Calculated properties

| crystal | symmetry | case | functional | remark | result |
|---|---|---|---|---|---|
| TiSi | No. 62 | Ti-on-Si antisite | RPBE | it's magnetic in only some functionals | local magnetic moment of the Ti defect atom, positive when parallel to the cell's total moment 0.00 μB |
| CHCCH* decomposition to CHC* + CH* on an Si-terminated IrSi(011) slab with axes labelled so that b < a < c | - | - | harmonic transition-state theory on RPBE//rev-vdW-DF2 | - | log10 of the forward rate constant in s⁻¹ at 200 °C -6.3; log10 of the forward rate constant in s⁻¹ at 300 °C -2.8; log10 of the forward rate constant in s⁻¹ at 400 °C -0.3; common logarithm of the rate constant of the back reaction in s⁻¹ per site, at 300 °C and unit coverages 5.2 |
| N-doped 180° (100) domain wall (N on the O site) in the polar orthorhombic Pca2_1 phase of Hf0.5Zr0.5O2 | - | unchanged tetragonal pattern, no offset of the polar layers, alternating (001) cation layers, defect of charge -1 at (0.25, 0.25, 0.25) in the nonpolar parent's unit cell, 4-coordinated O site, one defect per 51 Å² of domain wall | PBEsol on r2SCAN+rVV10 geometries | not checked against measurements; uncorrected for its images' field, which can attract the wall | absolute value of the defect energy difference between the two domains 0.017 eV |
| AlAs | F-43m | Cd on Al's site at the intrinsic stacking fault on (111), charge -1 | DFT (r2SCAN) | not checked against measurements | dopant segregation energy at the site closest to the fault plane, taken from the side of the polar fault with the lower dopant energy, negative values meaning segregation is favored -0.003 eV; dopant segregation energy at the most favorable site near the fault, taken from the side of the polar fault with the lower dopant energy, negative values meaning segregation is favored -0.016 eV |
| Ag6 cluster adsorbed on the bare TiN(111) surface with Ti termination | - | no chemical reaction with the support | DFT (PBEsol) | the same calculation in r2SCAN+rVV10 missed its lab check; a larger cell may hold a lower, longer shape; the slab's magnetism may be an artefact | energy of the heaped or upright form less the flat-lying form 1.19 eV |
| SiH2N(C(CH3)(NCH3))(CH3)* → Me-amd* + SiH2* on the Ni/Si-terminated NiSi(111) surface | - | Me-amd: N,N'-dimethylacetamidinate | RPBE//rev-vdW-DF2 | not checked against measurements | ΔE_rxn (species adsorbed separately) -0.54 eV |
| amorphous In-Ga-Zn oxide (In:Ga:Zn = 2:1:1) | - | Zn atom (bonded to 5 O and 1 H; to 5 O without the defect; 1.81 Å from the defect) at interstitial H (charge -1; as H on metal; nearest metals Zn at 1.7 Å, Zn at 1.8 Å, In at 2.1 Å, In at 3.1 Å and In at 3.3 Å) | DFT (r2SCAN) | not checked against measurements; a learned potential made the glass; usually not the lowest form at this charge; without the cell's charged background, about 0.2 eV higher per unit of positive charge; with the core hole its sign may differ | Zn 1s BE shift (initial state only) vs. mean Zn BE of the defect-free film -0.06 eV; Zn 1s BE shift (initial state only, same atom, defective minus pristine) -0.21 eV |
| Hf0.5Zr0.5O2:Nb,N (antipolar Pbca, Nb = 6.25% of cations, N = 3.12% of anions) | - | unstressed, disorder represented by a single Hf15Zr15Nb2O62N2 quasirandom cell | DFT (LDA) | not checked against measurements | E − E_Pca2_1 -15.8 meV per formula unit |
| amorphous SiO2 surface bearing 4.1 OH groups per nm² | - | reaction O-[C6H15Si]* + Hf(NMe2)4 → O-Hf(NMe2)3* + [C6H15Si]NMe2 (Hf(NMe2)4 = tetrakis(dimethylamido)hafnium) at a full inhibitor layer of butyl(dimethylamino)dimethylsilane (bound by SiMe2(nBu)(NMe2) + H* → SiC6H15* + C2H7N; 2.1 per nm²), less one molecule per cell,, slab cell with a surface area of 1.45 nm² | ωB97M-V//r2SCAN+rVV10 | not checked against measurements; an unconfirmed saddle; one patch of a glass that a learned potential made; the slab has a lower form | saddle-point energy relative to the isolated reactants 0.59 eV; activation barrier from the adsorbed state 1.74 eV |
| gas-phase reaction TiCl3(acac) → TiCl3 + acac | - | acac: acetylacetonato | a collision-limit estimate on r2SCAN-D4//PBE0-D3(BJ) | not checked against measurements | log10(k∞,max/s⁻¹) at 200 °C -22.7; log10(k∞,max/s⁻¹) at 300 °C -15.2; log10(k∞,max/s⁻¹) at 400 °C -9.9 |
| atomic C adsorbed on Si-terminated NiSi2(111) | - | - | rev-vdW-DF2 | - | total net Bader charge summed over the adsorbate atoms -1.91 e; work function shift on adsorption at 1 adsorbate per 1.15 nm² 0.16 eV; highest-frequency harmonic mode of the adsorbate 504 cm-1 |
| 3-layer stack of InSe in AbbA BccB CbbC stacking | - | site order: bottom to top, uppercase = anion | optB86b-vdW | not checked against measurements | in-plane lattice constant held at the single-layer value 4.022 angstrom; interlayer binding energy Eb per interface 18.68 meV/Å²; ΔV (top vacuum − bottom vacuum) -8.8 mV; perpendicular 2D polarization P⊥ (positive from bottom to top) -0.078 pC/m |
| polar orthorhombic (Pca21) HfO2 with La on 6.25% of the cation sites and compensating vacancies on 1.56% of the O sites, with the dopants filling adjacent cation planes in turn, normal to the polar phase's c axis | - | stress-free, Hf30La2O63 cell, uniform polarization reversal through the tetragonal structure | DFT (PBEsol) | not checked against measurements; the tetragonal structure is distorted | energy barrier to polarisation reversal, ΔEb 67.2 meV per formula unit; ΔE(reversed − initial), same dopant site occupancy 38.6 meV per formula unit; c-axis spontaneous polarization, half the polarization change on switching 50.5 μC/cm² |
| SiF(CH3)3 adsorbed on the W (110) facet | - | - | RPBE//rev-vdW-DF2 | the same calculation in rev-vdW-DF2 missed its lab check | adsorption energy, with more negative values meaning stronger binding 0.20 eV; E_f (vs. CH4(g), SiH4(g), HF(g), H2(g)) -0.06 eV |
| 3rd TS of Si-O scission in SiO2 wet etching (etchant HF, water solvent, cluster model SiF3-OSi(OH)F2) | - | 3 further explicit waters, etchant at 1 mol/L, associative path; at this point: H transfer | ωB97M-V/SMD//B3LYP-D4 | - | Wiberg bond index of the Si–O bond to the leaving group 0.41; IAO-derived charge of the silicon center 2.00 e; IAO partial charge of the leaving oxygen atom -0.92 e |
| F-terminated m-ZrO2(-111) (18.0 F nm⁻²) | - | ligand transfer F* + TiCl4 → Cl* + TiFCl3, which hands Cl to a top Zr atom (originally bonded to 5 F and 3 O), A = 1.33 nm² per surface cell | RPBE//r2SCAN+rVV10 | not checked against measurements; other bonds change too; the product has a lower form; the starting site has a lower form; the surface is metastable, as it has a lower form | energy of the separated products relative to the separated reactants 1.25 eV; product desorption energy -0.06 eV |
| bare Mo(110) substrate | - | ordered monolayer of the phosphonic acid C6H6F9O3P (R-PO(OH)2 → RPO3H* + ½ H2, R = 1H,1H,2H,2H-perfluorohexyl) | BEEF-vdW on rev-vdW-DF2 geometries | not checked against measurements; a small difference, which magnifies errors | energy change per molecule added on taking the packing density from 2.38 to 2.86 per nm² (negative if energy is released) -2.8 eV; energy change per molecule added on taking the packing density from 2.86 to 3.58 per nm² (negative if energy is released) -2.9 eV |
| CF3C(O)CC(CF)O_ads → CC(O)CC(CF3)O_ads + F_ads on aluminum-terminated theta-phase CuAl2(001) | - | - | harmonic transition-state theory on rev-vdW-DF2 | this method missed its lab check on barriers; the surface itself rearranges | log10 of the forward rate constant in s⁻¹ at 200 °C 10.2; log10 of the forward rate constant in s⁻¹ at 300 °C 10.7; log10 of the forward rate constant in s⁻¹ at 400 °C 11.1; common logarithm of the rate constant of the back reaction in s⁻¹ per site, at 300 °C and unit coverages -6.3 |
| gas-phase reaction MnCp(CO)2(NMe3) → MnCp(CO)2 + NMe3 | - | - | r2SCAN-D4//PBE0-D3(BJ) | this method missed its lab check; a ground state's spin is unsure | DH_298 (bond dissociation enthalpy) 125.1 kJ/mol |
| free-standing (001) slab of tetragonal (P42/nmc) HfO2 with 6 cation layers | - | H2O adsorbed on both surfaces at 1 per 25 Å² each, indexed to lattice parameters 3.6, 3.6 and 5.2 Å | r2SCAN+rVV10 | not checked against measurements; the film left that phase as it relaxed, and what it became depends on the search; sensitive to the arrangement of H | abs(E_vac(top face) − E_vac(bottom face)) 0.00 eV |
| clean (100) surface of silicon with p(2×2) ordering of buckled dimers | - | surface Si atom (bonded to 3 Si, and to O of the adsorbate; 0.4 Å below the adsorbate-free surface's top heavy atom) beside intact adsorbed EtCOOH, θ = 0.85 nm⁻² | r2SCAN ΔSCF on r2SCAN+rVV10 geometries | - | Si 2p3/2 BE (vs. E_vac of the adsorbate-free surface, one-point calibration to experiment) 104.67 eV; Si 2p3/2 binding energy shift relative to the substrate peak 0.43 eV; Si 2p3/2 CLS in the initial-state approximation, relative to the substrate peak 0.18 eV; core-hole screening contribution to the Si 2p3/2 BE shift relative to the substrate signal 0.25 eV |
| polar orthorhombic HfO2 (space group Pca2_1) with 3.12% of the cations replaced by Sc and 1.56% of the anions replaced by H | - | mechanically free, single Hf31ScO63H SQS, monodomain, long axis as 1, polarization as 3, sign of P taken from the fluorite reference | hybrid DFT (HSE06) | not checked against measurements | stiffness coefficient C11 380 GPa; stiffness coefficient C22 417 GPa; stiffness coefficient C33 413 GPa; stiffness coefficient C23 132 GPa; stiffness coefficient C13 107 GPa; stiffness coefficient C12 143 GPa |
| bulk CoCl2 | R-3m | etch reaction CoCl2(s) + 2 CH3CN(g) → CoCl2(CH3CN)2(g) | r2SCAN+rVV10 | - | overall ΔE per removed atom 0.33 eV |
| bare C54-phase TiSi2(001) | - | reaction SiMe2(NMe2)2 → C6H17N2Si* + H* (by C-H scission; SiMe2(NMe2)2 = bis(dimethylamino)dimethylsilane), slab cell with a surface area of 1.57 nm² | RPBE//r2SCAN+rVV10 | not checked against measurements; other bonds change too; the slab has a lower form | ΔEr for forming the adsorbed products from the non-interacting reactants 1.34 eV |